We ran r2SCAN on HSE06 geometries on a copper–calcium defect pair (Cuᵢ–Ca_Hf) in m-hafnia (charge +2, spin 1/2, about C1 symmetry, nucleus: O with 3 Hf at 2.02 to 2.11 Å, 4.91 Å from the atom with the most spin) and found that its ¹⁷O quadrupolar coupling constant CQ is 0.68 MHz and its spin-up minus spin-down electron count in the atom's Voronoi cell is 0.031 electrons. We ran r2SCAN on HSE06 geometries on a nitrogen–hafnium defect pair (N_O–Hf_Zr) in monoclinic zirconium dioxide (space group P2₁/c) (charge +2, spin 1/2, on the O site with 3 Zr at a mean 2.09 Å, about C1 symmetry, nucleus: O with 1 N at 1.38 Å and 3 Zr at 2.29 to 2.31 Å, 1.38 Å from the atom with the most spin) and found that its ¹⁷O quadrupolar coupling constant CQ is -11.5 MHz and its spin-up minus spin-down electron count in the atom's Voronoi cell is 0.128 electrons.